Computed values

compound; symmetry; system; theory; Voronoi spin population of the atom [electrons]
diamond cubic Si; No. 227; substitutional aluminum impurity complexed with a substitutional aluminum impurity (Al_Si–Al_Si), charge -1, spin 1/2, about D3d symmetry, nucleus: Si with 4 Si at 2.35 to 2.36 Å, 5.86 Å from the atom with the most spin, mean of 6 alike; r2SCAN on HSE06 geometries; 0.012
4H-SiC; No. 186; substitutional chromium impurity at the silicon site (Cr_Si), 4H polytype, charge +1, spin 1/2, on the hexagonal site of Si, about C1 symmetry, nucleus: Si with 4 C at 1.87 to 1.91 Å, 3.1 Å from the atom with the most spin, the lower in isotropic coupling's size of 2 such; PBEsol on HSE06 geometries; 0.005